Simulation summary

compound & space group & case & theory & remark & result \\
\hline
monoclinic ordered Hf₀.₅Zr₀.₅O₂ & Pc, no. 7 & carbon at the oxygen position, polar orthorhombic phase, Hf and Zr in alternate (001) planes, charge -1, spin 1/2, on the O site with 2 Hf and 2 Zr at a mean 2.19 Å, about C1 symmetry, nucleus: O with 2 Zr at 2.13 to 2.25 Å and 2 Hf at 2.15 to 2.27 Å, 2.53 Å from the atom with the most spin & r2SCAN on HSE06 geometries & this charge is never the stable one; in a test radical the isotropic part was over 25% off the all-electron value & isotropic hyperfine interaction with the oxygen-17 nucleus -36.1 MHz; anisotropic part b of the ¹⁷O hyperfine interaction (A∥ = a_iso + 2b) -10.7 MHz \\
bcc W(100) with 8.1 H atoms per nm², deposited at random and annealed & - & mean of 2 samples, 161 Å² surface cell & PBEsol+SOC + Boltzmann transport & the same calculation in r2SCAN missed its lab check; the bare face reconstructs in this cell & complement of the specularity parameter, 1 - p (0 for specular scattering) 0.742; thickness-normalised excess resistivity Δρ·d for one surface of a thick film 15.00 μΩ cm nm \\